{"compound": "CuTiO2(TeO3)", "space_group": "P21/c", "method": "r2SCAN+rVV10", "formation energy [eV/atom]": -1.86}
{"compound": "ScAlO3", "space_group": "R-3", "method": "r²SCAN", "formation energy [eV/atom]": -3.51}
{"compound": "Nd2PdPb", "space_group": "I4/mcm, No. 140", "method": "r²SCAN", "formation energy [eV/atom]": -0.76}
{"compound": "La3Ru7", "space_group": "Pnma, No. 62", "method": "r²SCAN", "formation energy [eV/atom]": -0.07}
{"compound": "NiIrTaTe2", "space_group": "Pnma", "method": "r2SCAN+rVV10", "formation energy [eV/atom]": -0.40}
{"compound": "GaSi2Sb", "space_group": "P-42_1m, No. 113", "method": "r2SCAN+rVV10", "formation energy [eV/atom]": -0.03}
{"compound": "ZrMoO4", "space_group": "P-1, No. 2", "method": "r²SCAN", "formation energy [eV/atom]": -2.80}
{"compound": "NiScAlS4", "space_group": "P2/m, No. 10", "method": "r2SCAN+rVV10", "formation energy [eV/atom]": -1.34}
{"compound": "NiHfS3", "space_group": "Cmcm, No. 63", "method": "r2SCAN+rVV10", "formation energy [eV/atom]": -1.06}
{"compound": "BaLa5Ir3", "space_group": "P21/m", "method": "r²SCAN", "formation energy [eV/atom]": -0.64}
{"compound": "MnTe2", "space_group": "Pnnm", "experiment": "MnTe2 (Pa-3): formation enthalpy = -30 kcal/mol, or -0.434 eV/atom (298 K)", "method": "r²SCAN", "formation energy [eV/atom]": -0.38}
{"compound": "TaPt2B", "space_group": "P-3m1, No. 164", "method": "r²SCAN", "formation energy [eV/atom]": -0.55}
{"compound": "Y4Mn3Al5", "space_group": "P-6m2", "method": "r²SCAN", "formation energy [eV/atom]": -0.39}
{"compound": "aluminum orthovanadate", "space_group": "F-43m, No. 216", "method": "HSE", "formation energy [eV/atom]": -2.74}
{"compound": "Ti2Co3IrIn2", "space_group": "P4/nmm", "method": "r²SCAN", "formation energy [eV/atom]": -0.37}
{"compound": "Co2TiIn", "space_group": "Fm-3m, No. 225", "method": "GGA-PBEsol", "formation energy [eV/atom]": -0.28}